Calculated properties

An O atom (neighbours Ga at 1.84 Å (which has 4 O), In at 2.12 Å (5 O), In at 2.15 Å (6 O)) in amorphous indium gallium zinc oxide with an atomic ratio of In:Ga:Zn = 3:1:1 (quenched structure 2, no defects, broadening of 1 eV, energy axis shifted so the ZnO peak matches experiment) was studied in LAK with a full core hole on r2SCAN geometries (remark: not checked against measurements; a learned potential made the glass), where its peak absorption cross section at the oxygen K edge (1st peak out of 4) equals 1.08 Mb, its O K-edge XAS peak cross-section (peak 2 of 4) equals 0.78 Mb, its O K-edge XAS peak height (absolute cross section, 3rd of 4 peaks) equals 0.57 Mb and its O K-edge XAS peak cross-section (peak 4 of 4) equals 0.41 Mb. Within LAK with a full core hole on r2SCAN geometries, an O atom (neighbours Ga at 1.80 Å (which has 4 O), In at 2.05 Å (6 O), In at 2.26 Å (5 O)) in amorphous indium gallium zinc oxide with an atomic ratio of In:Ga:Zn = 1:2:1 (quenched structure 4, no defects, broadening of 1 eV, energy axis shifted so the ZnO peak matches experiment) (remark: not checked against measurements; a learned potential made the glass) is found to have a peak absorption cross section at the oxygen K edge (1st peak out of 2) of 0.88 Mb and an O K-edge XAS peak cross-section (peak 2 of 2) of 1.00 Mb. An O atom (neighbours Ga at 1.84 Å (which has 4 O), Zn at 2.00 Å (4 O), Zn at 2.03 Å (4 O), Zn at 2.04 Å (5 O)) in amorphous indium gallium zinc oxide with an atomic ratio of In:Ga:Zn = 1:3:6 (quenched structure 1, no defects, broadening of 1 eV, energy axis shifted so the ZnO peak matches experiment) was studied in r2SCAN with a full core hole (remark: not checked against measurements; a learned potential made the glass), where its O K-edge peak absorption cross section (single peak) equals 1.31 Mb. Within r2SCAN with a full core hole, an O atom (neighbours In at 2.08 Å (which has 5 O), In at 2.11 Å (6 O), In at 2.14 Å (5 O)) in amorphous indium gallium zinc oxide with an atomic ratio of In:Ga:Zn = 2:1:1 (quenched structure 1, no defects, broadening of 1 eV, energy axis shifted so the ZnO peak matches experiment) (remark: not checked against measurements; a learned potential made the glass) is found to have a peak absorption cross section at the oxygen K edge (1st peak out of 2) of 1.21 Mb and an O K-edge XAS peak cross-section (peak 2 of 2) of 0.56 Mb. An O atom (of a hydroxyl; neighbours In at 2.19 Å (which has 6 O), In at 2.20 Å (5 O), In at 2.29 Å (5 O); H at 0.997 Å; 1.0 Å from the defect) at interstitial H (charge +1; as a hydroxyl; nearest metals In at 2.5 Å, In at 2.7 Å, In at 2.7 Å, Zn at 2.7 Å and Ga at 2.7 Å) in a-InGaZnO₄ model prepared by cooling at 3 K/ps (smeared by 1 eV, energy axis anchored to the peak position measured for ZnO) was studied in LAK with a full core hole on r2SCAN geometries (remark: not checked against measurements; a learned potential made the glass), where its peak absorption cross section at the oxygen K edge (1st peak out of 2) equals 1.02 Mb and its O K-edge XAS peak cross-section (peak 2 of 2) equals 1.68 Mb. Within r2SCAN with a full core hole, an O atom (neighbours Ga at 1.81 Å (which has 4 O), In at 2.12 Å (5 O), In at 2.16 Å (5 O); 3.39 Å from the defect) at an O vacancy (charge 0; the missing O was bonded to 4 In; nearest metals In at 1.9 Å, In at 2.1 Å, In at 2.3 Å, In at 3.0 Å and Ga at 3.2 Å) in amorphous In-Ga mixed oxide with a molar In-to-Ga ratio of 3:1 (smeared by 1 eV, energy axis anchored to the peak position measured for ZnO) (remark: not checked against measurements; a learned potential made the glass; it may ionize in a larger cell) is found to have a peak absorption cross section at the oxygen K edge (1st peak out of 2) of 1.05 Mb and an O K-edge XAS peak cross-section (peak 2 of 2) of 0.76 Mb. An O atom (neighbours Zn at 2.02 Å (which has 4 O), Zn at 2.03 Å (4 O), Zn at 2.08 Å (4 O), In at 2.17 Å (6 O)) in amorphous In-Zn mixed oxide with a molar In-to-Zn ratio of 1:3 (quenched structure 4, no defects, broadening of 1 eV, energy axis shifted so the ZnO peak matches experiment) was studied in r2SCAN with half a core hole (remark: not checked against measurements; a learned potential made the glass), where its peak absorption cross section at the oxygen K edge (1st peak out of 3) equals 1.48 Mb, its O K-edge XAS peak cross-section (peak 2 of 3) equals 0.81 Mb and its O K-edge XAS peak height (absolute cross section, 3rd of 3 peaks) equals 0.48 Mb. An O atom (neighbours Ga at 1.85 Å (which has 4 O), Ga at 1.95 Å (6 O), Ga at 2.00 Å (6 O)) in amorphous form of Ga₂O₃ (quenched structure 2, no defects, broadening of 1 eV, energy axis shifted so the ZnO peak matches experiment) was studied in LAK with a full core hole on r2SCAN geometries (remark: not checked against measurements; a learned potential made the glass), where its peak absorption cross section at the oxygen K edge (1st peak out of 3) equals 1.41 Mb, its O K-edge XAS peak cross-section (peak 2 of 3) equals 0.83 Mb and its O K-edge XAS peak height (absolute cross section, 3rd of 3 peaks) equals 0.81 Mb. An O atom (neighbours In at 2.07 Å (which has 5 O), In at 2.09 Å (6 O), In at 2.20 Å (6 O); 3.6 Å from the defect) at an O vacancy (charge 0; the missing O was bonded to 2 In, 1 Ga and 1 Zn; nearest metals In at 1.6 Å, In at 2.0 Å, Zn at 2.5 Å, Ga at 2.8 Å and Zn at 3.6 Å) in amorphous indium gallium zinc oxide with an atomic ratio of In:Ga:Zn = 5:1:3 (smeared by 1 eV, energy axis anchored to the peak position measured for ZnO) was studied in LAK with a full core hole on r2SCAN geometries (remark: not checked against measurements; a learned potential made the glass), where its peak absorption cross section at the oxygen K edge (1st peak out of 3) equals 0.95 Mb, its O K-edge XAS peak cross-section (peak 2 of 3) equals 0.72 Mb and its O K-edge XAS peak height (absolute cross section, 3rd of 3 peaks) equals 0.31 Mb. Within r2SCAN with a full core hole, an O atom (neighbours Zn at 1.93 Å (which has 4 O), In at 2.03 Å (6 O), In at 2.25 Å (6 O)) in amorphous indium gallium zinc oxide with an atomic ratio of In:Ga:Zn = 5:1:6 (quenched structure 4, no defects, broadening of 1 eV, energy axis shifted so the ZnO peak matches experiment) (remark: not checked against measurements; a learned potential made the glass) is found to have a peak absorption cross section at the oxygen K edge (1st peak out of 2) of 0.91 Mb and an O K-edge XAS peak cross-section (peak 2 of 2) of 0.77 Mb. An O atom (of a hydroxyl; neighbours Ga at 1.92 Å (which has 4 O), Zn at 2.09 Å (4 O), Zn at 2.14 Å (4 O); H at 1.004 Å; 1.0 Å from the defect) at interstitial H (charge +1; as a hydroxyl; nearest metals Ga at 2.5 Å, Zn at 2.5 Å, Zn at 2.5 Å, Zn at 2.6 Å and Zn at 2.9 Å) in amorphous indium gallium zinc oxide with an atomic ratio of In:Ga:Zn = 1:1:4 (smeared by 1 eV, energy axis anchored to the peak position measured for ZnO) was studied in r2SCAN with half a core hole (remark: not checked against measurements; a learned potential made the glass), where its peak absorption cross section at the oxygen K edge (1st peak out of 2) equals 1.31 Mb and its O K-edge XAS peak cross-section (peak 2 of 2) equals 1.55 Mb. Within r2SCAN with a full core hole, an O atom (neighbours Zn at 1.90 Å (which has 4 O), In at 2.23 Å (6 O), In at 2.31 Å (5 O), In at 2.32 Å (6 O)) in amorphous In-Zn mixed oxide with a molar In-to-Zn ratio of 1:1 (quenched structure 4, no defects, broadening of 1 eV, energy axis shifted so the ZnO peak matches experiment) (remark: not checked against measurements; a learned potential made the glass) is found to have a peak absorption cross section at the oxygen K edge (1st peak out of 3) of 0.95 Mb, an O K-edge XAS peak cross-section (peak 2 of 3) of 0.66 Mb and an O K-edge XAS peak height (absolute cross section, 3rd of 3 peaks) of 0.38 Mb.